## Si_Hf point defect close to the interface of amorphous HfO$_{2}$ on amorphous SiO$_{2}$, distance to interface 2 = 0.3 Å, in a-HfO$_{2}$, O coordination number 7
r2SCAN meta-GGA results
remark: one site in one model; a metastable level in HSE06; the glass itself may hold the carrier; involves a charge at which the stack's own anions bond to each other; not converged with the cell's size; the same calculation in HSE06 missed its lab check
(+2/+1) charge transition level above the VBM of amorphous HfO$_{2}$: 0.49 eV